First-principles data

Compound	Space group	Case	Functional	Remark	Result
hexagonal SiC	P63mc, hexagonal	O_C at the (4,1) SF on (0001), 4H polytype, Zhdanov numbers counted towards the Si face, charge 0, relative to its cubic site in the bulk	PBEsol on rescaled r2SCAN geometries (VASP)	not checked against measurements; a lower structure may be missing	site energy at 0.3 Å from the fault center toward the anion face (cubic stacking) -0.490 eV; segregation energy in a cubic-stacked layer 2.2 Å from the fault centre towards the cation face -0.302 eV
cubic Ge	Fd-3m, cubic	Al_Ge at the (111) extrinsic stacking fault, charge 0, with its carrier, as in a heavily doped crystal, relative to its site in the bulk	HSE06 on r2SCAN geometries (VASP)	not checked against measurements; the cell has little or no gap	segregation energy in a cubic-stacked layer 1.2 Å from the fault centre -0.029 eV; segregation energy in a hexagonally stacked layer 2.0 Å from the fault centre -0.027 eV
GaAs	F-43m	Se on As's site at the extrinsic stacking fault on (111), charge +1, relative to its site in the bulk on the polar fault's lower-energy side	HSE06 on r2SCAN geometries (VASP)	not checked against measurements; uncertain by about 0.005 eV from the potential step across the fault	segregation energy in a cubic-stacked layer 1.2 Å from the fault centre towards the cation face -0.003 eV; E_site (hexagonal stacking, 2.0 Å from the fault midplane toward the anion face) -0.021 eV; relative energy of the site with local hexagonal stacking 4.5 Å from the fault midplane on the cation-face side -0.022 eV
cubic Si	Fd-3m, cubic	He interstitial at the (111) intrinsic stacking fault, charge 0, relative to its lowest site in the bulk	HSE06 on r2SCAN geometries (VASP)	not checked against measurements	E_site at d = 1.6 Å from the fault center (next to 6 Si) -0.323 eV
cubic Al	Fm-3m, cubic	substitutional Ca solute on the Al site at a coherent (111) twin boundary, relative to its site in the bulk	RPBE on rescaled r2SCAN geometries (VASP)	not checked against measurements; the reference site may not be converged	segregation energy in a hexagonally stacked layer 0.0 Å from the fault centre -0.051 eV; segregation energy in a cubic-stacked layer 2.3 Å from the fault centre -0.116 eV
GaP	F-43m	Zn on Ga's site at the coherent twin boundary on (111), a rotation twin, charge -1, relative to its site in the bulk on the polar fault's lower-energy side	r2SCAN (VASP)	not checked against measurements; uncertain by about 0.005 eV from the potential step across the fault	E_site (hexagonal stacking, 1.2 Å from the fault midplane toward the anion face) 0.003 eV; segregation energy in a cubic-stacked layer 2.0 Å from the fault centre towards the cation face 0.011 eV; site energy at 4.3 Å from the fault center toward the anion face (cubic stacking) 0.002 eV; segregation energy in a cubic-stacked layer 5.1 Å from the fault centre towards the cation face 0.001 eV; site energy at 7.5 Å from the fault center toward the anion face (cubic stacking) 0.002 eV